[GGA-PBEsol] Au3AgCu2 (P4/mmm, tetragonal): formation energy = -0.1 eV/atom
[HSE] 2H-AuAlO2: formation energy = -1.9 eV/atom